Calculated properties

| crystal | space group | system | method | remark | specific surface energy [J m⁻²] |
|---|---|---|---|---|---|
| (11-2)-oriented Ba<sub>4</sub>Sr<sub>4</sub>Ca<sub>4</sub>H<sub>5</sub>F<sub>19</sub> surface | C2, No. 5 | - | r²SCAN | - | 0.60 |
| (110)-oriented Mo<sub>15</sub>N<sub>16</sub> surface | Cm, No. 8 | - | r²SCAN | - | 2.22 |
| Mg3B2N4 | C222 | (001) surface | r²SCAN | - | 1.06 |
| (100)-oriented BaGd<sub>7</sub>Sc<sub>7</sub>HfO<sub>16</sub> surface | Cm, No. 8 | - | r²SCAN | may be polar | 0.78 |
| Li2Ta5Ru3Ir3Al2Sn3 | Imm2 | (013) surface | r²SCAN | may be polar | 2.23 |
| (41-50)-oriented NaLu<sub>6</sub>Pt<sub>7</sub> surface | R-3, No. 148 | - | r²SCAN | - | 1.24 |
| Na3PtO4 | P2/c | (011) surface | r²SCAN | - | 0.93 |
| Ag7Hg4AlSn3MoTe8Se8 | P1 | (010) surface | r2SCAN+rVV10 | - | 0.35 |
| CeRu2P2 | No. 139 | (001) surface | r²SCAN | - | 1.16 |
| (001)-oriented Sc<sub>17</sub>Mo<sub>3</sub>TcO<sub>35</sub>F surface | P1, No. 1 | - | r²SCAN | - | 0.85 |
| AgAl2F7 | Imma | (211) surface | r²SCAN | may be polar | 0.73 |
| (210)-oriented ε-FeSi surface | P2<sub>1</sub>3, No. 198 | spin polarization neglected | GGA-PBEsol | - | 2.74 |